First-principles data

We ran GFN1-xTB (tight binding) on orthorhombic CoNi2Si6 (Immm) (biaxially strained by +3% in the (001) plane) and found that its ΔE vs. the undeformed cell is 10.14 meV/atom and its mean in-plane stress σ_∥ (positive = tensile) is 3.242 GPa. When TaW (Cmmm) (+3% uniaxial strain along [010], other dimensions held) is calculated with EAM (force field), the ΔE vs. the undeformed cell is 17.92 meV/atom and the uniaxial stress (+ tensile, − compressive) is 11.10 GPa.